Within HSE06@PBE, the (110) surface of SnSiO4 (space group C2221) (10.2 Å film) is found to have a valence band maximum below the vacuum level of 9.70 eV.
A (010) slab of monoclinic Al4P3As (space group Cm) (slab thickness = 7.8 Å) was studied in PBEsol, where its valence band maximum below the vacuum level equals 5.67 eV.
Within WC, a neutral manganese antisite on the tantalum site (Mn_Ta) (site 2 of 2) in hexagonal Ta4MnS8 (space group P63/mmc) (periodic cell with 26 atoms) is found to have a DOS within ~0.4 eV of EF of 0.273 states/eV per atom, a degree of spin polarisation around EF of 31.93 %, a net spin magnetization integrated over the cell of 8.957 Bohr magnetons and a maximum atom-resolved spin moment of 3.936 Bohr magnetons.
A neutral germanium antisite on the silicon site (Ge_Si) (6-fold site) in rhombohedral Ge3Si3N8 (space group R-3m) (28-atom host supercell, chemical potentials taken from the elemental phases) was studied in PW91 (remark: doubtful: it includes the strain energy of another functional's geometry), where its formation energy E_f equals 2.54 eV.
A (100) slab of monoclinic RuPdGe2 (space group P21) (slab thickness = 4.8 Å) was studied in PBE, where its EA equals 4.56 eV.
Within PBE, a two-dimensional structure of Hf2ZrS6 is found to have a valence band maximum below the vacuum level of 6.33 eV.
Within PET-MAD-S 1.6 (machine-learned potential), Pd2AuSn2 (space group P3m1) is found to have a heat of formation of -0.35 eV/atom.
A sheet of 3R-MoSSe (space group R3m) (3 layers) was studied in HSE06, where its calculated smallest valence-to-conduction band gap at the same k-point equals 1.136 eV.